First-principles data

hybrid DFT (HSE06) gives N on O's site next to a vacancy of In in bixbyite In2O3 (space group Ia-3) (charge 0, spin 1, on the In site with 6 O at a mean 2.19 Å, about C1 symmetry, nucleus: In with 6 O at 2.12 to 2.22 Å, 4.91 Å from the atom with the most spin) a CQ(¹¹⁵In) of -108 MHz, an asymmetry parameter of the electric-field-gradient (EFG) tensor of 0.73, a net spin within the atom's Voronoi cell of 0.001 electrons and a local p-channel spin population (PAW-sphere projection) of 0.001 electrons.
DD-PBE0 on HSE06 geometries predicts that Hf on In's site next to a vacancy of In in InGaZnO4 (space group P2/m) (Ga and Zn ordered in rows, charge -1, spin 1/2, on the In site with 6 O at a mean 2.19 Å and the In site with 6 O at a mean 2.19 Å, about C1 symmetry, nucleus: In with 6 O at 2.11 to 2.26 Å, 3.99 Å from the atom with the most spin) (remark: the sign means little, as η is near 1) has a CQ(¹¹⁵In) of -132 MHz.